Calculated properties

An O atom (neighbours Ga at 1.85 Å (which has 4 O), Ga at 1.89 Å (3 O), Ga at 1.97 Å (5 O); 2.77 Å from the defect) at an O vacancy holding one H (charge 0; as H on metal; the missing O was bonded to 3 Ga; nearest metals Ga at 1.6 Å, Ga at 2.0 Å, Ga at 2.1 Å, Zn at 3.2 Å and Zn at 3.3 Å) in a-Ga-Zn-O (cation ratio Ga:Zn = 1:1) was studied in r2SCAN (remark: a learned potential made the glass; it may ionize in a larger cell; this form is never the stable one in HSE06), where its local s spin magnetization inside the PAW sphere equals 0.008 electrons and its on-site p spin magnetisation within the PAW radius equals 0.069 electrons. Within HSE06 (relaxed in HSE06), a-InGaZnO4:F_i (site where it relaxes to a fluoride ion in the -1 charge state, F coordinated to two Zn (2.01, 2.10 Å) and one In (2.27 Å), Fermi level at the CBM, referenced to ½F2) (remark: a learned potential made the glass; not checked against measurements; one site in one model; includes a lasting rearrangement of the glass) is found to have an E_f (q = -1) of -3.14 eV. Within HSE06 ΔSCF on r2SCAN+rVV10 geometries, a Zr atom (in C9H24N3Zr; bonded to 3 N, and to 3 O of the surface) of the adsorbed product of the step O-H* + Zr(NEtMe)4 → O-Zr(NEtMe)3* + HNEtMe on ZrO2(001) (monoclinic, hydroxylated, bridging OH at 7.5 nm⁻²) (coverage 0.93 × 10¹⁴ cm⁻²) (remark: its lab check passed, but had no case like this; the product may have lower forms; less sure for a transition metal in a compound) is found to have a Zr 3d5/2 binding energy shift relative to the substrate peak of -0.98 eV. Within r2SCAN, interstitial H in zinc-blende ZnS [F-43m] (charge +1, C3v symmetry, further mode above the host's phonon bands: the 2nd highest of 2, largest on an S with 4 Zn as neighbours) is found to have a harmonic wavenumber ν̃ of 370 cm^-1. One impact of a neutral 35 eV Ar atom on reconstructed F-terminated a-Al2O3 surface (at the instant of maximum force on the projectile, normal incidence onto a 0 K slab, aimed 0.1 Å from the highest Al, flight line 0.84 Å from F (1.3 Å above the top) and 0.10 Å from Al (at the top)) was studied in PBEsol on r2SCAN geometries (remark: not checked against measurements; one trajectory, not a mean; a learned potential made the glass), where its potential energy relative to the slab at rest and the projectile at infinity equals 8.40 eV. Within r2SCAN, an O atom (bonded to 3 Ga; 2.92 Å from the defect) at interstitial H (charge -1; as H on metal; nearest metals Ga at 1.5 Å, Zn at 2.1 Å, Ga at 2.5 Å, Ga at 2.8 Å and Ga at 2.9 Å) in amorphous Ga-Zn oxide (Ga:Zn = 5:1) (remark: such values missed their lab check; a learned potential made the glass; usually not the lowest form at this charge) is found to have a ¹⁷O quadrupolar coupling constant C_Q of 5.10 MHz and a ηQ of 0.50. C on O's site with added H near the interface of amorphous Al2O3 on amorphous InGa3Zn2O8 (5.9 Å into the amorphous InGa3Zn2O8 from interface 1) was studied in HSE06 (remark: one site in one model; the passivant doesn't stay bonded at the defect; its depth differs with its charge), where its total spin magnetic moment (q = +7) equals 0.00 μ_B. Within HSE06, the Fe_Ga–In_Ga center in GaN (gallium nitride) (charge +1, spin 2, about Cs symmetry, nucleus: Ga with 4 N at 1.93 to 1.96 Å, 3.22 Å from the atom with the most spin, mean of 2 alike) (remark: the isotropic part lacks core polarization) is found to have a smallest-magnitude principal value of the ⁶⁹Ga hyperfine tensor of 9.87 MHz, an intermediate-magnitude principal value of the ⁶⁹Ga hyperfine tensor of 10.8 MHz and a ⁶⁹Ga principal hyperfine coupling constant (largest in magnitude) of 14.6 MHz. CH3/RuAl(110), Al/Ru-terminated surface (in-plane cell area 1.01 nm²) was studied in rev-vdW-DF2, where its work function at an adsorbate density of 1.0 nm⁻² equals 4.64 eV, its mean atoms-in-molecules (Bader) net charge per adsorbate at 1.0 per square nanometre equals -0.50 e, its work function at an adsorbate density of 3.9 nm⁻² equals 3.92 eV, its mean atoms-in-molecules (Bader) net charge per adsorbate at 3.9 per square nanometre equals -0.52 e, its work function at an adsorbate density of 5.9 nm⁻² equals 3.91 eV and its mean atoms-in-molecules (Bader) net charge per adsorbate at 5.9 per square nanometre equals -0.38 e. Within ωB97M-V//ωB97X-D3(BJ), the post-reaction complex for the gas-phase ligand metathesis MoO2Br2 + GeH4 → MoH(O)2Br + GeH3Br (singlet spin state) (remark: not checked against measurements) is found to have an enthalpy change from the free reactants at 298 K of 35.6 kJ/mol. the cleavage of the Si–O bond by NH3 in water for the Si(OSiH3)3-OH cluster model of SiO2 (associative pathway, 3 additional explicit waters, etchant concentration 1 mol/L) was studied in B3LYP-D4/C-PCM (remark: this method missed its lab check), where its Gibbs free energy rise ΔG (25 °C, between the two barrier-defining points of ωB97M-V) equals 135.0 kJ/mol. Co on Al's site in wurtzite AlN [P63mc] (net spin 3 μB at charge -1 and 2 μB at charge -2) was studied in DD-r2SCAN, where its (-1/-2) defect level above the top of the valence band equals 6.20 eV and its (-1/-2) defect level below the bottom of the conduction band equals 0.45 eV. Within r2SCAN on HSE06 geometries, N on O's site next to Y on Zr's site in HfZrO4 [Pc] (polar orthorhombic phase, Hf and Zr in alternate (001) planes, charge +3, spin 1/2, on the O site with 1 Hf and 2 Zr at a mean 2.11 Å, about C1 symmetry, nucleus: Hf with 6 O at 1.98 to 2.24 Å and 1 N at 2.25 Å, 2.25 Å from the atom with the most spin) (remark: the isotropic part lacks core polarization) is found to have an isotropic hyperfine coupling constant of ¹⁷⁷Hf of -12.3 MHz and an axial part (A∥ − A_iso)/2 of the ¹⁷⁷Hf hyperfine tensor of 4.73 MHz. In on Si's site next to Sb on Si's site in diamond cubic Si [Fd-3m] (in its lowest form at each charge) was studied in r2SCAN, where its V_rel (q = 0) equals 22.8 Å³, its slope of the defect formation energy versus biaxial strain in the (001) plane (tensile positive) for charge state 0 equals -175 meV/%, its strain derivative of the defect formation energy for uniaxial stress along [110] (tensile strain positive), charge state 0, minimum over defect orientations equals -87 meV/% and its dE_f/dε for uniaxial stress ∥ [110] (ε > 0 in tension, q = 0, max. over orientations) equals -77 meV/%. Within rev-vdW-DF2, an ordered monolayer of the phosphonic acid C12H27O3P (R-PO(OH)2 → RPO3H* + ½ H2, R = dodecyl) on clean θ-TaN(0001) slab terminated in Ta (packing density 3.36 molecules/nm², 1 per supercell) (remark: this kind of calculation missed its lab check; such tilts were far too large; a packing that reacted further is lower, so the layer may not last) is found to have a chain tilt θt away from the perpendicular to the surface of 53 degrees. one O atom on suspended monolayer graphene with a mono-F-terminated V6 vacancy (6 terminated rim atoms) was studied in r2SCAN+rVV10 (remark: barely checked against measurements), where its E_ads at the preferred site (vs. isolated atom, > 0 if bound) equals 2.69 eV, its E(adsorbed) − E(sheet) − ½E(O2), deepest site equals 0.12 eV and its energy of the deepest site relative to adsorption on the pristine sheet equals -0.89 eV.